DFT results

formula  system  method  remark  result
a-Si₃N₄ with 4.3 NH₂/nm² and 4.3 NH/nm²  reaction N-H* + RuCpEt(CO)2 → N-RuEt(CO)2* + CpH (RuCpEt(CO)2 = dicarbonyl(cyclopentadienyl)(ethyl)ruthenium), in-plane cell area 1.16 nm², pressure of the gas 10 Pa  transition-state theory on optB88-vdW//r²SCAN+rVV10  r2SCAN+rVV10 missed its lab check on sticking probabilities; a higher saddle may lie on the way; its edge-sharing tetrahedra may be unusually reactive; one patch of a glass that a learned potential made; the slab has a lower form  log10(net TOF / s⁻¹) at 150 °C, without competing reactions -8.5; log10(net TOF / s⁻¹) at 250 °C, without competing reactions -7.2; log10(net TOF / s⁻¹) at 350 °C, without competing reactions -6.3; log10(net TOF / s⁻¹) at 450 °C, without competing reactions -5.7
a-InGaZnO₄  Zn atom (bonded to 4 O; 4.00 Å from the defect) at interstitial H (charge +1; as a hydroxyl; nearest metals Ga at 2.4 Å, In at 2.5 Å, In at 2.7 Å, In at 2.9 Å and In at 3.0 Å)  LAK on r²SCAN geometries  such values missed their lab check; a learned potential made the glass  electric quadrupole interaction constant C_Q(⁶⁷Zn) -26.7 MHz